Simulation summary

Calculations on Ca3Hg3Sb4 (space group I-43d, no. 220) (temperature: 300) with Boltzmann equation in PBEsol yield an average fractional linewidth Γ/ω at T = 300 K from the phonon BTE with PBEsol force constants of 4.36 %.
Calculations on ordered K0.5Na0.5P3 (space group P1, no. 1) (temperature: 300) with Boltzmann equation in PBEsol yield an average fractional linewidth Γ/ω at T = 300 K from the phonon BTE with PBEsol force constants of 11.34 %.
Calculations on NiO (nickel oxide) (space group Fm-3m, no. 225) (temperature: 300, grain: 20) with Boltzmann equation in PBEsol yield an average fractional linewidth Γ/ω at T = 300 K from the phonon BTE with PBEsol force constants of 2.05 % and a relative contribution of phonon coherences to the lattice thermal conductivity at 300 K (BTE, PBEsol) of 1.33 %.